{"compound": "erbium oxyselenide(0001)", "space_group": "#164", "system": "terminated by O over Er, from the bulk band edges", "method": "r2SCAN", "remark": "4f levels left out", "electron affinity (EA) [eV]": 2.2}
{"compound": "LiSbF6", "space_group": "R-3", "system": "(01-12) surface, ending in F over 2 F, from the bulk band edges", "method": "r2SCAN", "electron affinity (EA) [eV]": 5.0}
{"compound": "strontium lanthanum chromium oxide SrLaCrO4", "space_group": "#107", "system": "(100)-oriented surface, terminated by SrLaCrO4 over SrLaCrO4, from the bulk band edges", "method": "r2SCAN+U", "electron affinity (EA) [eV]": 1.0}
{"compound": "cadmium beryllium sulfide Cd3BeS4", "space_group": "#121", "system": "(102)-oriented surface, terminated by S over Cd3BeS2, from the bulk band edges", "method": "r2SCAN", "electron affinity (EA) [eV]": 4.2}
{"compound": "Cu2BeSiTe4(001)", "space_group": "#121", "system": "terminated by a half-occupied layer of Cu over 2 Te, from the bulk band edges", "method": "HSE06", "electron affinity (EA) [eV]": 3.7}
{"compound": "zinc manganese palladium oxide Zn2MnPd2O8", "space_group": "#12", "system": "(310)-oriented surface, terminated by O over O, from the bulk band edges", "method": "HSE06", "electron affinity (EA) [eV]": 6.0}
{"compound": "Zn4SeS3", "space_group": "P-43m", "system": "(100) surface, ending in half a plane of Zn over 2 S, from the bulk band edges", "method": "HSE06", "electron affinity (EA) [eV]": 3.1}
{"compound": "rutile titanium dioxide(100)", "space_group": "#136", "system": "terminated by O over Ti, from the bulk band edges", "method": "r2SCAN", "electron affinity (EA) [eV]": 5.5, "observed": "TiO2 (rutile, P42/mnm): electron affinity = 4 eV"}
{"compound": "half-Heusler ThRhSb(110)", "system": "terminated by ThRhSb over ThRhSb, from the bulk band edges", "method": "r2SCAN+rVV10", "electron affinity (EA) [eV]": 3.0}
{"compound": "macedonite (lead titanate)", "system": "(110)-oriented surface, terminated by a half-occupied layer of O over PbTiO, from the bulk band edges", "method": "HSE06", "electron affinity (EA) [eV]": 3.4}
{"compound": "Ca3Ga2Si3O12", "space_group": "Ia-3d", "system": "(110) surface, ending in half a plane of O over 2 O, from the bulk band edges", "method": "r2SCAN", "electron affinity (EA) [eV]": 2.1}
{"compound": "calcium magnesium antimonide CaMg2Sb2", "space_group": "#164", "system": "(10-12)-oriented surface, terminated by Sb over Mg, from the bulk band edges", "method": "HSE06", "electron affinity (EA) [eV]": 3.2}